Calculated properties

Crystal; Functional; Spacing [Å]
Co(0001) on KMgF3(110) (cubic perovskite structure); r2SCAN+rVV10; 2.11
Ni(111) on Nb2O5(110) (B-type pentoxide structure); r2SCAN+rVV10; 1.73
YTaO4(010)–Ir(111) interface; r2SCAN+rVV10; 2.11
SnO2(110)–Fe(110) interface; r2SCAN+rVV10; 1.47
Ir(001) on Nb2O5(100) (B-type pentoxide structure); r2SCAN+rVV10; 1.59
Rh(111) on Al2O3(0001) (corundum structure); r2SCAN+rVV10; 2.17
Sc2Si2O7(111)–Mo(110) interface; r2SCAN+rVV10; 1.52
BaO-ended BaZrO3(001)–Ce(001) interface; r2SCAN+rVV10; 2.66
Sr-ended SrZrO3(101)–TiN(001) interface; r2SCAN+rVV10; 2.29
BaO-ended BaZrO3(001)–Ti(0001) interface; r2SCAN+rVV10; 2.47
Ti-ended PbTiO3(100)–Ru(0001) interface; r2SCAN+rVV10; 2.08
TiO2-ended BaTiO3(001)–Ir(001) interface; r2SCAN+rVV10; 1.80
MgO(001)–Ta(110) interface; r2SCAN+rVV10; 2.54
YPO4(100)–Pd(001) interface; r2SCAN+rVV10; 1.88
CaF2(110)–Y(0001) interface; r2SCAN+rVV10; 2.55
Pt(001) on Li2O(111) (antifluorite structure); r2SCAN+rVV10; 1.95
Sr-ended SrZrO3(101)–Ir(001) interface; r2SCAN+rVV10; 2.28
MgWO4(010)–Pt(111) interface; r2SCAN+rVV10; 2.32
rutile-structured GeO2(110)–Ir(001) interface; r2SCAN+rVV10; 1.78
Ta(110) on Sc2O3(110) (bixbyite structure); r2SCAN+rVV10; 1.94
TeO2(101)–CuAu(101) interface; r2SCAN+rVV10; 2.14
polar orthorhombic hafnia-structured ZrO2(210)–Rh(001) interface; r2SCAN+rVV10; 1.64
Mo(110) on In2O3(0001) (corundum structure); r2SCAN+rVV10; 1.96
Sr-ended SrHfO3(101)–Au(001) interface; r2SCAN+rVV10; 2.61